First-principles data

| Compound | Space group | System | Functional | Remark | Result |
|---|---|---|---|---|---|
| aqueous GeF3-OGe(OH)3 + HF2⁻ reaction (Ge–O cleavage, GeO2 cluster model) | - | 3 additional explicit water molecules, 1 M etchant, associative mechanism | ωB97M-V/SMD//B3LYP-D4 | this method missed its lab check; no saddle was found, so a constrained structure stands in for it; in ωB97M-V/SMD it lies below a neighboring minimum, so is no barrier from that side | activation free energy ΔG‡ from the isolated reactants to TS1 at 25 °C (H transfer with formation of the Ge-F bond) 12.8 kJ/mol |
| gas-phase reaction InEt3 + HF → InEt2F + C2H6 | - | - | CCSD(T)//PBE0-D3(BJ) | not checked against measurements | ΔH(298 K) of reaction -118.7 kJ/mol |
| surface reaction Mo(NH2)(CO)2(ads) → Mo(NH2)(CO)(ads) + CO(ads) on Mo/N-terminated β-Mo2N(001) | - | - | r2SCAN+rVV10//rev-vdW-DF2 | this method puts whole depositions too far uphill; the surface itself rearranges | reaction energy relative to isolated adsorbed species, without coadsorbate interactions 0.49 eV |
| NO adsorbed on amorphous SiO2 with 4.1 Si-CH3 per nm² | - | coverage 0.69 per nm², intact | rev-vdW-DF2//r2SCAN+rVV10 | not checked against measurements; one small patch, and a learned potential made the glass; at best metastable, as a reacted form is lower in r2SCAN+rVV10 | adsorption energy E_ads (negative = exothermic) -0.20 eV |
| amorphous Al2O3 surface with an OH density of 7.2 nm⁻² | - | reaction C2H5S2* + H* → ethanedithiol at a full inhibitor layer of 1,2-ethanedithiol (bound by ethanedithiol + OH* → C2H5S2* + H2O; 2.7 per nm²), in-plane cell area 1.11 nm² | optB88-vdW//r2SCAN+rVV10 | r2SCAN+rVV10 missed its lab check on layers' densities and losses; one patch of a glass that a learned potential made; the reference surface relaxed to a lower form; the slab has a lower form | energy barrier 0.27 eV; ΔE_rxn to the adsorbed products -0.09 eV; ΔE_r (gaseous product desorbed) 1.18 eV; desorption energy of the gaseous by-product 1.26 eV |
| the gas-phase dissociation YCl2(SMe) → YCl(SMe) + Cl | - | - | PBE0-D3(BJ)//ωB97X-D3(BJ) | not checked against measurements | bond strength (BDE, 0 K) 5.30 eV |
| a-In–Ga–Zn–O with cation ratio In:Ga:Zn = 3:2:1 | - | In atom (bonded to 5 O; 2.63 Å from the defect) at an O vacancy (charge +2; the missing O was bonded to 4 In; nearest metals In at 2.4 Å, In at 2.6 Å, In at 2.6 Å, In at 2.7 Å and Ga at 3.8 Å) | DFT (r2SCAN) | not checked against measurements; a learned potential made the glass; without the cell's charged background, about 0.2 eV higher per unit of positive charge; with the core hole its sign may differ | initial-state ΔBE(In 1s) vs. the In mean in the defect-free film 0.32 eV; ΔE_B(In 1s, initial state) with respect to the same site in the defect-free cell 0.35 eV |
| diamond cubic Si | Fd-3m | interstitial Mo, charge +1, spin 1/2, about C3v symmetry, nucleus: Mo with 10 Si at 2.43 to 2.80 Å, part of the defect and with the most spin | PBEsol on HSE06 geometries | transition-metal guests' couplings missed their lab check; sensitive to the k-mesh; rough, as it's sensitive to the k-mesh; the orbital term is left out, and may be large | isotropic ⁹⁵Mo hyperfine coupling a 6.54 MHz; axial ⁹⁵Mo hyperfine coupling b (A∥ = a + 2b) -3.36 MHz |
| amorphous In-Ga-Zn oxide (In:Ga:Zn = 1:3:2) | - | O atom (bonded to 1 In and 2 Ga; to 1 In, 2 Ga and 1 Zn without the defect; 1.55 Å from the defect) at an O vacancy (charge +2; the missing O was bonded to 2 In and 1 Ga; nearest metals Ga at 2.0 Å, Ga at 2.4 Å, In at 2.4 Å, In at 3.0 Å and Ga at 3.0 Å) | DFT (r2SCAN) | such values missed their lab check; a learned potential made the glass; includes a lasting rearrangement of the glass | C_Q(¹⁷O) 3.67 MHz; electric-field-gradient (EFG) asymmetry η 0.44 |
| glassy InGaZnO4 | - | Ga atom (bonded to 4 O at 1.82 to 1.91 Å), pristine, quenched model 7 | r2SCAN with semicore states | such values missed their lab check; a learned potential made the glass; the sign means little, as η is near 1 | ⁷¹Ga QCC (C_Q) -17.2 MHz |
| aqueous conversion of [Ca(C6H4O2)(H2O)6] (capped octahedral, singlet, ligand bound by 1 phenolic O) to [Ca(C6H4O2)(H2O)5] (capped trigonal prismatic, singlet, ligand bound by 2 phenolic O) | - | balanced by liquid water; ligand, in any protonation state: catecholate | ωB97M-V/SMD//B3LYP-D4 with no outer waters | not checked against measurements | standard free energy change ΔG° at 25 °C 2.9 kJ/mol |
| BP | F-43m | Si on B's site at the coherent twin boundary on (111), a rotation twin, charge +1 | r2SCAN (VASP) | not checked against measurements; uncertain by about 0.005 eV from the potential step across the fault | dopant segregation energy at the site closest to the fault plane, taken from the side of the polar fault with the lower dopant energy, negative values meaning segregation is favored -0.050 eV |